First-principles data

| Compound | System | Functional | Remark | Core-level Pt 4f7/2 binding energy (from the Fermi level, calibrated to one measured line) [eV] | Core-level Pt 4f7/2 binding-energy shift (relative to the substrate's own line) [eV] | Initial-state part of the Pt 4f7/2 shift (relative to the substrate's own line) [eV] | Final-state (screening) part of the Pt 4f7/2 shift (relative to the substrate's own line) [eV] |
|---|---|---|---|---|---|---|---|
| uncovered (111) face of platinum | surface Pt atom (bonded to 9 Pt, and to Si of the adsorbate; 0.1 Å above the adsorbate-free surface's top heavy atom; one of 2 alike) beside the adsorbed product of the step SiH2Cl* → SiH2* + Cl* (earlier: SiH2Cl2 dissociates at its bond to Cl), coverage 0.94 per nm² | r2SCAN ΔSCF on r2SCAN+rVV10 geometries | its lab check passed, but had no case like this; the program warned about the relaxation's electronic state; the product may have lower forms | 71.41 | 0.34 | -0.10 | 0.44 |